We ran r2SCAN+rVV10 on a surface Zr atom (bonded to 6 O, and to O of the adsorbate; 1.1 Å below the adsorbate-free surface's top heavy atom) beside the adsorbed product of the step O-Hf(NMe2)3* + H2O → O-Hf(NMe2)2(OH)* + HNMe2 (earlier: Hf(NMe2)4 binds at O-H and loses NMe2 as HNMe2) on hydroxylated m-ZrO₂(001) at a bridging OH coverage of 7.5 nm⁻² (surface concentration Γ = 0.93 nm⁻²) (remark: the product may have lower forms) and found that its shortest bond length Zr-O is 2.02 Å, its longest bond length Zr-O is 2.33 Å and its bond length Zr-O (to the adsorbate) is 2.25 Å.